First-principles data

| Compound | Space group | Case | Method | Remark | Result |
|---|---|---|---|---|---|
| reaction Ir(CO)2(NO)(g) + e⁻ → Ir(CO)2⁻(g) + NO(g) | - | - | r2SCAN-D4//ωB97X-D3(BJ) | not checked against measurements | thermochemical threshold at 0 K 0.34 eV |
| polar orthorhombic (Pca21) HfO2 with Y on 6.25% of the cation sites and compensating vacancies on 1.56% of the O sites, with the dopants filling adjacent cation planes in turn, normal to the polar phase's b axis | - | shift-across path via Pbcm (O crosses the cation planes), homogeneous reversal, Hf30Y2O63 cell, zero stress | HSE06 on r2SCAN+rVV10 geometries | - | calculated electronic band gap (at the transition state) 4.68 eV |
| Heusler Rh2CuSn | Fm-3m | averaged over orientations, single crystal with fully diffuse surfaces | PBEsol + a Boltzmann size-effect model | not checked against measurements; its bulk resistivity comes from a calculation that missed its lab check | resistivity of a 5 nm wide square wire at 295 K 31.5 μΩ-cm; resistivity of a 10 nm wide square wire at 295 K 18.4 μΩ-cm; resistivity of a 20 nm wide square wire at 295 K 11.7 μΩ-cm; resistivity of a 50 nm wide square wire at 295 K 7.46 μΩ-cm |
| 4H-SiC | No. 186 | P_Si defect, 4H host, defect with charge +1 and trigonal C3v symmetry | DFT (r2SCAN) | - | average P–C bond length over 4 bonds to the defect P 1.821 Å; net spin magnetic moment 0 μB |
| reaction Mo((CH3)3CN)2(NH)* → Mo((CH3)3CN)2* + NH* on Mo/N-terminated β-Mo2N(001) | - | - | harmonic transition-state theory on rev-vdW-DF2 | this method missed its lab check on barriers; the program warned about an electronic state | log10 k_b (s⁻¹ per site, unit coverages) at 300 °C -0.2 |
| gas-phase reaction AlCl(OH)2 → AlCl(OH) + OH | - | - | r2SCAN-D4//PBE0-D3(BJ) | not checked against measurements | bond dissociation enthalpy at 298 K 513.1 kJ/mol |
| the gas-phase ion-pair formation e⁻ + ReH4 → ReH3⁺ + H⁻ + e⁻ | - | - | PBE0-D3(BJ)//ωB97X-D3(BJ) | not checked against measurements | thermochemical threshold at 0 K 9.83 eV |
| homogeneous gas reaction in which Ti(CH3)Cl3 and SiH2Cl2 swap ligands to yield TiCl4 and SiH2ClCH3 | - | - | ωB97M-V//ωB97X-D3(BJ) | - | Eckart tunnelling factor κ at 100 °C for the highest TS 1; Eckart tunnelling factor κ at 200 °C for the highest TS 1; Eckart tunnelling factor κ at 300 °C for the highest TS 1; Eckart tunnelling factor κ at 400 °C for the highest TS 1 |
| reaction of Pt(CH2CHCH2)2 with HCl to form Pt(CH2CHCH2)Cl and CH3CHCH2 in the gas phase | - | - | transition-state theory with Eckart tunneling on ωB97M-V//ωB97X-D3(BJ) | this method missed its lab check on rates; a lower saddle may exist | common logarithm of the high-pressure limiting rate coefficient in cm³ molecule⁻¹ s⁻¹ at 100 °C -23.6; common logarithm of the high-pressure limiting rate coefficient in cm³ molecule⁻¹ s⁻¹ at 200 °C -21.4; common logarithm of the high-pressure limiting rate coefficient in cm³ molecule⁻¹ s⁻¹ at 300 °C -19.9; common logarithm of the high-pressure limiting rate coefficient in cm³ molecule⁻¹ s⁻¹ at 400 °C -18.8 |
| c-In2O3 | - | Zn_i defect, 1E20 defects/cc, defect charge +2, free-carrier scattering off | PBEsol (partly with r2SCAN force constants) + T-matrix and Boltzmann transport | the same calculation in r2SCAN missed its lab check on dopants that give free carriers; the defect's scattering is probably a little low | average rate of phonon scattering by defects at 0.5 THz from bond-stiffness changes alone 0.18 ns⁻¹; average rate of phonon scattering by defects at 1 THz from bond-stiffness changes alone 3.7 ns⁻¹; average rate of phonon scattering by defects at 1.5 THz from bond-stiffness changes alone 30 ns⁻¹; average rate of phonon scattering by defects at 2 THz from bond-stiffness changes alone 100 ns⁻¹; average rate of phonon scattering by defects at 3 THz from bond-stiffness changes alone 120 ns⁻¹; average rate of phonon scattering by defects at 4 THz from bond-stiffness changes alone 110 ns⁻¹ |
| fcc Cu Σ11 (113)[1-10] symmetric tilt grain boundary containing Ru solute | - | solute coverage of one atom per 0.85 nm² | RPBE | only its sign in r2SCAN was checked against measurements | Rice-Wang embrittlement energy per solute atom, signed negative for embrittlers and positive for cohesion enhancers, solute not redistributed after cleavage 0.83 eV |
| adsorbate-free (010) face of NiSi (Miller indices referred to the Pnma cell with b shortest) | - | reaction MoCl5 → MoCl4* + Cl* at a full inhibitor layer of (dimethylamino)trimethylsilane (bound by SiMe3(NMe2) → SiC5H14N* + ½ H2; 0.9 per nm²), 1.13 nm² periodic slab model | r2SCAN+rVV10 | not checked against measurements; other bonds change too; the slab has a lower form | reaction energy from the separated reactants to the adsorbed products -3.98 eV |
| tetragonal (P42/nmc) Hf0.5Zr0.5O2 with Mg on 9.38% of the cation sites and compensating vacancies on 4.69% of the O sites | - | stress-free, one quasi-random Zr15Hf14Mg3O61 cell | r2SCAN+rVV10 | - | Born effective charge Z* of Mg (average) 2.29 e; Born effective charge Z* of Hf (average) 5.15 e; Born effective charge Z* of Zr (average) 5.27 e; Born effective charge Z* of O (average) -2.59 e |
| a-InGaZnO4 (cooling rate 3 K/ps) | - | Ga atom (bonded to 4 O at 1.85 to 1.89 Å) (the lower in coupling of 2 such), undefected host, quenched structure no. 5 | HSE06 on r2SCAN geometries | such values missed their lab check; a learned potential made the glass | ⁷¹Ga quadrupole coupling C_Q (eQV_zz/h) -10.5 MHz |
| tetragonal HfSiO4 | No. 141 | V_O-N_O, charge +2, spin 1/2, about Cs symmetry, nucleus: O with 1 Si at 1.63 Å and 2 Hf at 2.14 to 2.19 Å, 2.95 Å from the atom with the most spin, mean of 2 alike | r2SCAN on HSE06 geometries | in a test radical the isotropic part was over 25% off the all-electron value | ¹⁷O isotropic hyperfine coupling constant -1.65 MHz; uniaxial hyperfine constant b of the oxygen-17 nucleus (A∥ = a + 2b) -1.32 MHz |
| Mo(110), with half a layer of O in threefold hollows (2×1) | - | C atom (in C6H13S; bonded to 3 H and C) of reacted HexSH (split into C6H13S (on Mo) and H (on Mo)), coverage 0.89 per nm² | r2SCAN ΔSCF on r2SCAN+rVV10 geometries | its lab check passed, but had no case like this; other products may be lower; the hole is probably overscreened in this small cell | C 1s binding energy (referenced to the Fermi level, calibrated to one measured line) 284.43 eV |
| the reaction Al(C2H5)F* → Al(C2H5)* + F* on Al-terminated Al3Ti(110) | - | - | RPBE//rev-vdW-DF2 | this method puts whole depositions too far uphill | Δ_rE for separately adsorbed species 0.38 eV |
| 2×1 dimer-reconstructed (100) face of Si0.5Ge0.5, with one Cl bonded to each dimer atom, once it has adsorbed 19.6 × 10¹⁴ O cm⁻² | - | removal of one surface atom as SiCl(g), in-plane supercell area: 1.23 nm2 | RPBE//r2SCAN+rVV10 | not checked against measurements; a rebuilt layer, which a real surface needn't reach; an upper bound; one random arrangement of the alloy | lowest-energy removal cost among the sites examined, any ligands taken off the surface 11.28 eV |
| gaseous AgBr | - | name: silver monobromide | ωB97M-V//ωB97X-D3(BJ) | - | Br 4p character of the orbital vacated on vertical ionization 96 %; √⟨r²⟩ of the orbital emptied upon vertical ionization 1.4 Å |
| H2O adsorbed on bare Ru(10-10) | - | coverage 1.09 per nm², intact | r2SCAN+rVV10 | - | adsorbate net charge from Bader analysis 0.06 e; adsorbate-induced work-function shift, Δφ -0.67 eV |
| triclinic HfZrO4 | No. 2 | Ge_Hf defect, ordered compound, μ_i set to the pure elements | r2SCAN with HSE06 band edges | not checked against measurements | defect formation energy at mid-gap 7.20 eV; preferred defect charge q with the electron chemical potential at mid-gap 0.00 e |
| hydroxylated m-HfO2(-111) with terminal and bridging OH coverages of 2.3 and 2.3 nm⁻² | - | O atom (in C13H17HfO; bonded to C and Hf, and to Hf of the surface) of the adsorbed product of the step O-H* + Hf(MeCp)2Me(OMe) → O-Hf(MeCp)2(OMe)* + CH4, surface coverage 0.76 nm⁻² | PBEsol ΔSCF on r2SCAN+rVV10 geometries | its lab check passed, but had no case like this; the product may have lower forms | binding energy E_b of the oxygen 1s level with respect to the vacuum level of the surface without adsorbates (calibrated to one measured line) 536.97 eV; XPS chemical shift of O 1s from the substrate component 1.62 eV |
| Mo_2 cluster on Si(110):H with each top-layer Si atom bonded to one H | - | lowest-energy isomer located, incl. any surface reaction | HSE06+D3(BJ)//r2SCAN+rVV10 | the same calculation in r2SCAN+rVV10 missed its lab check; it reacts with the surface, and a lower structure may well be missing | energy gain per atom on clustering of isolated adatoms (positive if clustering is favourable) 0.33 eV; cohesive energy per atom of the adsorbed cluster, including its bonding to the surface, vs. free atoms (positive = bound) 3.30 eV |
| the gas-phase dissociative electron attachment e⁻ + CClI3 → CI3 + Cl⁻ | - | - | ωB97M-V//ωB97X-D3(BJ) | not checked against measurements | thermochemical threshold at 0 K -0.74 eV |